DFT results

Al1 Ga1 In1 S6 Sc1 (R3, No. 146), -0.5% equibiaxial strain in (11-20); GGA-PBE; mean atomic volume: 20 Å³/atom
F11 Ni6 O1 (Amm2, No. 38); PBE+U; net magnetization: 0.1 μB/atom
Ca1 O2 Zn1 (R3m, No. 160); GGA-PBEsol; formation energy: -2.1 eV/atom
rock salt NaCl (Fm-3m, No. 225); r²SCAN; melting temperature T$_{m}$: 1044 K; vs experiment: melting point = 801 °C, or 1074 K (approximate)
La2Co2AlAs (P4mm), +0.5% biaxial strain in the (001) plane; PET-OMat-S (machine-learned potential); mean atomic volume: 21 Å³/atom
Ge1 Si1 (P6$_{3}$/mmc, No. 194); MACE-MPA-0 (machine-learned potential); mean atomic volume: 18 Å³/atom
Bi1 Sn1 (Fm-3m, No. 225); PET-OMat-S (machine-learned potential); bulk modulus B$_{0}$: 49 GPa
Sc2PbSnO6 (R3); GGA-PBEsol; formation energy: -2.5 eV/atom
As1 Ga2 N1 (Pm, No. 6); GGA-PBEsol; mean atomic volume: 17 Å³/atom
N2 Sn1 Sr1 (P4/nmm, No. 129), under 20 GPa pressure; r²SCAN; calculated min. direct gap: 1.522 eV
Al1 Ga2 N2 Sb1 (P3m1, No. 156); PET-MAD-S 1.6 (machine-learned potential) (remark: doubtful: the cell is unstable against strain in DFT); Hill shear modulus: 30.95 GPa; Young's modulus E in the Hill approximation: 82.26 GPa; C$_{11}$: 210.2 GPa; C$_{12}$: 89.67 GPa; C$_{13}$: 3.94 GPa; C$_{33}$: 144.9 GPa
Ge2Si (C2/m), +1% biaxial strain in the (001) plane; Tersoff (force field); mean atomic volume: 22 Å³/atom